formula & space group & case & observed & theory & remark & result \\
\hline
Co1 O6 Rb4 V1 & #38 & - & - & PBE+U & - & lattice parameter along the a axis 5.506 Å; b-axis lattice constant 10.49 Å; unit-cell parameter c 7.366 Å \\
Bi1 Mo2 O6 Tl1 & #25 & - & - & r²SCAN & - & lattice parameter along the a axis 4.164 Å; b-axis lattice constant 8.078 Å; unit-cell parameter c 3.914 Å; density 8.845 g/cm³; mean nearest-neighbour (NN) spacing 2.105 Å \\
1T-HfS₂ & - & biaxially strained by -3% in the (0001) plane & unstrained HfS2 (CdI2 type, P-3m1): a = 3.635 Å; unstrained HfS2 (hexagonal, P-3m1): density = 6.03 g/cm³ (theoretical density) & PBE+D3(BJ) & - & lattice parameter along the a axis 3.490 Å; unit-cell parameter c 5.814 Å; density 6.568 g/cm³; mean nearest-neighbour (NN) spacing 2.513 Å; minimum distance from S to its nearest neighbors 2.513 Å; longest S bond length in the first coordination shell 2.513 Å \\
Na1 S3 Ta1 & #38 & - & - & PBEsol & - & lattice parameter along the a axis 4.598 Å; b-axis lattice constant 6.894 Å; unit-cell parameter c 6.949 Å; density 4.525 g/cm³; mean nearest-neighbour (NN) spacing 2.425 Å \\
Mg1 O8 Sn6 Zn1 & - & 2D form & - & PBEsol & doubtful & lattice parameter along the a axis 7.651 Å; b-axis lattice constant 15.28 Å \\
Al2 As2 In3 Sb3 & #44 & ε_[001] = -1%, uniaxial & - & PBE & - & lattice parameter along the a axis 4.450 Å; b-axis lattice constant 4.471 Å; unit-cell parameter c 31.12 Å; density 4.900 g/cm³; mean nearest-neighbour (NN) spacing 2.669 Å; minimum distance from In to its nearest neighbors 2.692 Å \\
Cu1 Ni1 & #12 & ε_[010] = +1.2%, uniaxial & - & LDA & - & lattice parameter along the a axis 8.111 Å; b-axis lattice constant 2.483 Å; unit-cell parameter c 4.236 Å; density 9.681 g/cm³; mean nearest-neighbour (NN) spacing 2.417 Å; minimum distance from Ni to its nearest neighbors 2.407 Å \\
Hf2 S4 Se3 Te1 Ti2 & - & 2D form & - & r²SCAN & - & lattice parameter along the a axis 7.261 Å; b-axis lattice constant 12.57 Å; mean nearest-neighbour (NN) spacing 2.513 Å; vertical distance between the top and bottom atoms 3.397 Å; minimum distance from Ti to its nearest neighbors 2.432 Å; longest Ti bond length in the first coordination shell 2.792 Å \\